crystal & symmetry & theory & average Fermi velocity [10⁵ m/s] & G_VRH [GPa] & polycrystalline Young's modulus (Hill) [GPa] & elastic modulus C11 [GPa] & elastic modulus C12 [GPa] & elastic modulus C44 [GPa] & measured \\
\hline
cubic Ag & Fm-3m, #225 & DFT (PBEsol) & 14.15 & 35.72 & 97.45 & 144.8 & 106.9 & 54.45 & shear modulus = 28.6 GPa, Young's modulus = 75.8 GPa (fcc, average), C11 = 122 GPa (cubic, single crystal, 298 K, adiabatic), C12 = 89.7 GPa (single crystal, 293 K, isothermal), C44 = 43.7 GPa (single crystal) \\